monoclinic HfO₂, Hf-site Pd, charge -3, spin 1/2, about C1 symmetry, nucleus: O with 2 Hf at 1.94 to 2.05 Å and 1 Pd at 2.09 Å, 2.09 Å from the atom with the most spin; r2SCAN on HSE06 geometries (remark: in a test radical the isotropic part was over 25% off the all-electron value); Fermi contact hyperfine coupling a_iso of ¹⁷O -47.7 MHz; electron–nuclear dipolar coupling constant T for ¹⁷O (A∥ = A_iso + 2T) -7.45 MHz
alpha-Al₂O₃ in R3̄c, defect pair of a H interstitial and Al-site Zn, charge -1, spin 1/2, about C3 symmetry, nucleus: O with 4 Al at 1.88 to 1.99 Å and 1 H at 2.04 Å, 2.04 Å from the atom with the most spin, mean of 3 alike; PBEsol on HSE06 geometries (remark: this charge is never the stable one); Fermi contact hyperfine coupling a_iso of ¹⁷O -36.1 MHz; electron–nuclear dipolar coupling constant T for ¹⁷O (A∥ = A_iso + 2T) -9.09 MHz; ¹⁷O NQCC 2.08 MHz; spin density integrated over the atom's Voronoi cell 0.053 electrons